EtCpH adsorbed on bare Cu(111), coverage 1.14 per nm², intact by rev-vdW-DF2 -> shortest C-Cu bond length between adsorbate and surface 2.32 Å
SiPh(OMe)3 adsorbed on bare Cu2O(111), coverage 0.81 per nm², intact by r²SCAN+rVV10 (remark: the surface is metastable, as it has a lower form) -> shortest C-Cu bond length between adsorbate and surface 2.11 Å, shortest O-Cu bond length between adsorbate and surface 1.96 Å, shortest Si-O bond length between adsorbate and surface 1.79 Å, largest adsorption-induced change in Si-O bond length 0.142 Å, largest adsorption-induced change in Si-C bond length 0.057 Å, largest adsorption-induced change in C-O bond length 0.030 Å